DFT results

compound, symmetry, functional, result
BaMgSe2, Cmc21, r2SCAN+rVV10, hydrostatic charge constant (d_h) 10.9 pC/N; lowest principal piezoelectric d coefficient (E ∥ polar axis) -48.3 pC/N; largest shear piezoelectric strain constant 98.8 pC/N; maximum thickness-shear electromechanical coupling coefficient k² 39.0 %
monoclinic Ca₂SbO₆H₃, #8, r²SCAN, hydrostatic charge constant (d_h) 18.0 pC/N; largest shear piezoelectric strain constant 20.0 pC/N; maximum thickness-shear electromechanical coupling coefficient k² 14.9 %
rhombohedral ReYLi₂O₆, #146, r²SCAN, hydrostatic charge constant (d_h) 1.5 pC/N; lowest principal piezoelectric d coefficient (E ∥ polar axis) -1.7 pC/N; largest shear piezoelectric strain constant 11.8 pC/N; maximum thickness-shear electromechanical coupling coefficient k² 5.6 %
orthorhombic lithium aluminum disulfide (LiAlS₂), #33, r2SCAN+rVV10, hydrostatic charge constant (d_h) 0.1 pC/N; lowest principal piezoelectric d coefficient (E ∥ polar axis) -4.5 pC/N; largest shear piezoelectric strain constant 9.2 pC/N; maximum thickness-shear electromechanical coupling coefficient k² 3.8 %
rhombohedral CsGeBr3, R3m, r2SCAN+rVV10, hydrostatic charge constant (d_h) 36.7 pC/N; lowest principal piezoelectric d coefficient (E ∥ polar axis) 3.4 pC/N; largest shear piezoelectric strain constant 29.7 pC/N; maximum thickness-shear electromechanical coupling coefficient k² 8.2 %
Ag2CdI4, I-42m, r2SCAN+rVV10, hydrostatic charge constant (d_h) 0.0 pC/N; largest shear piezoelectric strain constant 34.4 pC/N; maximum thickness-shear electromechanical coupling coefficient k² 10.4 %
orthorhombic MgBaS₂, #36, r2SCAN+rVV10, hydrostatic charge constant (d_h) 1.3 pC/N; lowest principal piezoelectric d coefficient (E ∥ polar axis) -11.0 pC/N; largest shear piezoelectric strain constant 22.2 pC/N; maximum thickness-shear electromechanical coupling coefficient k² 8.6 %
ZrTiO4, Pca21, r²SCAN, hydrostatic charge constant (d_h) 0.2 pC/N; lowest principal piezoelectric d coefficient (E ∥ polar axis) -0.9 pC/N; largest shear piezoelectric strain constant 17.7 pC/N; maximum thickness-shear electromechanical coupling coefficient k² 5.7 %